1. amorphous InGaZnO<sub>4</sub> (a-InGaZnO<sub>4</sub>), O atom (bonded to 1 In, 1 Ga and 2 Zn; 3.63 Å from the defect) at interstitial H (charge +1; as a hydroxyl; nearest metals Ga at 2.3 Å, Zn at 2.5 Å, Zn at 2.5 Å, In at 2.6 Å and Zn at 2.7 Å): LAK on r2SCAN geometries (remark: such values missed their lab check; a learned potential made the glass) nuclear quadrupole coupling constant C_Q of ¹⁷O -2.65 MHz